{"compound": "rhombohedral K₄CdAs₂", "space_group": "R3̄m", "system": "with the lattice vectors of K₄CdP₂", "method": "PBEsol+D3", "calculated E_gap [eV]": 0.82}
{"compound": "rhombohedral Ga₄PAs₂Sb", "space_group": "R3m", "method": "HLE16", "calculated E_gap [eV]": 0.00}